First-principles data

r²SCAN run on Al2B3N5 (space group R3m), -2.25% biaxial strain in the (0001) plane, other dimensions held finished: mean nearest-neighbour distance = 1.607 Å, minimum first-shell distance around B = 1.514 Å, d_max from B to its first coordination shell = 1.661 Å